Calculated properties

Compound & Symmetry & Functional & Enthalpy of formation [eV per atom] & measured \\
\hline
spinel Ga$_2$CdO$_4$ & Fd-3m & r²SCAN & -1.9 & formation enthalpy -324.1 kcal/mol, or -2.008 eV/atom (298 K) \\
Cd4TeS3 & P-43m & HSE06+D3 & -0.6 & - \\
Sc4NiTe & P21/m & r²SCAN & -0.6 & - \\
CdTe2 & Pa-3 & r²SCAN+rVV10 & -0.3 & - \\
MgN$_2$O$_6$ & Pa-3 & HSE06 & -0.9 & formation enthalpy -790.21 kJ/mol, or -0.91 eV/atom (298 K) \\
RhRu$_2$YB$_2$ & Cmmm & r²SCAN & -0.6 & - \\
Ti$_4$Zr$_{12}$SrBa$_{15}$O$_{48}$ & Cm & r²SCANh & -3.6 & - \\
Zn$_{15}$Mg$_2$Ce$_2$ & R-3m & r²SCAN & -0.3 & - \\
Pt$_3$Co$_7$ & C2/m & r²SCAN & -0.1 & - \\
Al2GeS & I-42d & r²SCAN & -0.5 & - \\
orthorhombic antiperovskite Ba$_3$GeO & - & HSE06 & -1.4 & - \\
NbHf$_7$Zn$_{16}$O$_{32}$ & C2/m & r²SCAN & -2.4 & - \\
Rb2Hg3Br8 & C2/m & r²SCAN+rVV10 & -1.0 & - \\
AlMg$_2$CuSe$_4$ & I-4 & r²SCAN+rVV10 & -1.1 & - \\
Ba16Hf7ZrO32 & P4/mmm & PBE0 & -3.2 & - \\
Sn$_3$CoLi$_2$O$_8$ & R-3m & r²SCAN & -1.8 & - \\
Cr8Ru & I4/mmm & PBEsol & 0.1 & - \\
Nb$_2$Sn$_3$Ni$_3$Li$_4$O$_{16}$ & Cm & r²SCAN+U & -2.1 & - \\
K$_2$SO$_3$ & P-3m1 & HSE06 & -1.8 & formation enthalpy -266.9 kcal/mol (hexagonal) \\
C$_6$O$_3$N$_6$ & P2$_1$/c & r²SCAN+rVV10 & 0.3 & - \\
Ca$_3$TeO$_6$ & R-3 & r²SCAN+rVV10 & -2.7 & - \\
Zr$_2$ScSb & I-4 & r²SCAN & -0.6 & - \\
La$_3$Si$_2$ & P4/mbm & r²SCAN & -0.7 & - \\
V$_3$SnO$_9$ & Cc & r²SCAN+U & -2.2 & - \\